DFT results

Crystal  Symmetry  System  Theory  Remark  Surface energy σ [J/m2]
lanthanum iridium germanide (LaIr3Ge2)  P6/mmm  (0001)-oriented surface  r2SCAN+rVV10  perhaps lowered by a distortion  1.9